Simulation summary

With GGA-PBE, we obtain for the GeO$_{2}$(001) surface [C2/m] (12.8 Å film) an ionization potential of 7.39 eV.
Calculations on the Ge$_{5}$Si(010) surface [Imm2] (6.1 Å film, hydrogen-capped) with r²SCAN yield an ionization potential of 4.82 eV.